DFT results

PBEsol run on InGaAsSb [I212121], Ge substituting for As, 12.5% Ge finished: unit-cell parameter a = 6.085 Å, b = 6.087 Å, c-axis lattice parameter = 12.21 Å, average nearest-neighbor distance at the 4-coordinate dopant site = 2.536 Å, atomic volume change ΔΩ/Ω_0 = 0.009 %
PBEsol run on Ba₂SrCl₆ [Immm, orthorhombic] (remark: without LO-TO splitting) finished: highest optical phonon frequency at Γ = 190 cm^-1